crystal & space group & method & remark & mixing energy relative to In₃Ga₃P₂Sb₄ and In₃Ga₃P₂As₄ in the C222 structure [meV atom⁻¹] \\
\hline
As₃Ga₃In₃P₂Sb & No. 1 & BEEF-vdW & doubtful: it includes the strain energy of another functional's geometry & 8.019 \\